Within optB88-vdW//r2SCAN+rVV10, HfCl4 adsorbed on a full inhibitor layer of aniline (bound by aniline → C6H6N* + H*; 1.4 per nm²), less one molecule per cell, on dried amorphous SiO2, with strained, exposed Si and 1.4 free OH per nm² (1.45 nm² cell) (remark: not checked against measurements; one patch of a glass that a learned potential made; the slab has a lower form) is found to have a molecular adsorption energy (negative if bound) of -1.36 eV.